Simulation summary

With hybrid DFT (HSE06), we obtain for scheelite-type BaMoO4 ((001)-plane biaxial strain: +0.75%) a computed band gap of 5.57 eV. Experiment gives unstrained BaMoO4 (scheelite, I41/a) an optical gap of 4.3 eV (powder, solid-state synthesis at 900 C, crystallite size 154 nm, UV-Vis absorption).
With mBJ, we obtain for Sc2InGaO6 in P-3m1 (-3% uniaxial strain along [0001], other dimensions held) a computed band gap of 4.31 eV.
With vdW-DF-cx, we obtain for Cr1 H6 Na3 in R-3, rhombohedral a computed band gap of 2.12 eV.
With hybrid DFT (HSE06), we obtain for Hg1 Se1 Te4 Zn4 in Cm, monoclinic a computed band gap of 1.31 eV.
Calculations on Cd1 Na1 O2 Rb1 in C2/m, monoclinic with hybrid DFT (HSE06) yield a computed band gap of 2.35 eV.
With LAK, we obtain for Hg1 Ti1 in Pmma, orthorhombic (at the lattice parameters of TiAu) a computed band gap of 0.00 eV.
With TASK, we obtain for Al3 As1 P2 in I-4m2, tetragonal (under an applied pressure of 2 GPa) a computed band gap of 2.34 eV.
Calculations on CaYAsS in R3m with LC-ωPBE yield a computed band gap of 5.19 eV.